Calculated properties

When HF-adsorbed bixbyite In2O3(111) (5.1 HF/nm², initially bare) (1.78 nm² cell) is calculated with RPBE//r2SCAN+rVV10 (remark: a rebuilt layer, which a real surface needn't reach), the vacuum level shift relative to the unmodified surface, referenced to the electrostatic potential deep in the slab is 0.14 eV.

We ran r2SCAN + Landauer transport on the Σ83 (119)[1-10] symmetric tilt grain boundary in rock-salt TiN (remark: this method missed its lab check on pure metals' clean boundaries; may not be converged) and found that its area-normalized resistance is 1.71 fΩ m², its R̄ is 66.3 % and its Landauer G/A is 0.3872 ×10¹⁵ S/m².